We ran r²SCAN on cleavage on the (100) plane of beryllium telluride (BeTe) (F-43m) (interlayer spacing 1.42 Å at the cut, Be termination on one face and Te on the other) (remark: on a k-mesh that may miss the band edges) and found that its calculated band gap (at a rigid opening of 0.15 Å) is 2.32 eV, its calculated band gap (at a rigid opening of 0.3 Å) is 2.14 eV, its calculated band gap (at a rigid opening of 0.45 Å) is 1.86 eV, its calculated band gap (at a rigid opening of 0.6 Å) is 1.50 eV, its calculated band gap (at a rigid opening of 0.8 Å) is 0.89 eV and its calculated band gap (at a rigid opening of 0.95 Å) is 0.43 eV.